DFT results

1. m-HfO2(-111) fluorinated to 18.3 F atoms/nm², one impact of a neutral 75 eV Ar atom, incident along the normal, aimed at a point 0.1 Å from the highest atom, which is F, on a line that passes 0.08 Å from F 1.8 Å above the top and 0.69 Å from Hf at the top, slab at 0 K, depths below the host's highest atom, negative above it: r2SCAN molecular dynamics (remark: one trajectory, not a mean) increase in potential energy at t = 0.7 fs 0.00 eV, increase in potential energy at t = 4.1 fs 0.15 eV, increase in potential energy at t = 7.5 fs 2.16 eV, increase in potential energy at t = 11.1 fs 15.26 eV, increase in potential energy at t = 14.6 fs 32.49 eV, increase in potential energy at t = 16.5 fs 38.82 eV